First-principles data

Task: estimate the HSE06 result for a Ge vacancy defect near the (001) Ge/GeO2 interface (0.9 Å into the Ge from interface 1, at a site bonded to 2 Ge + 2 O) (remark: one site in one model; one charge is only metastable; the defect moves or rebonds away from this site; includes a wider rearrangement of the stack; not converged with the cell's size; this method missed its lab check).
Answer: Fermi level above the amorphous GeO2 VBM at which charge states -2 and -4 have equal formation energy 4.45 eV, E_CBM(a-GeO2) − ε(-2/-4) 0.73 eV, thermodynamic transition level ε(-3/-4) relative to the Ge valence band maximum 0.90 eV, (-3/-4) charge transition level below the CBM of Ge -0.23 eV, Fermi level above the amorphous GeO2 VBM at which charge states -3 and -4 have equal formation energy 4.45 eV and E_CBM(a-GeO2) − ε(-3/-4) 0.74 eV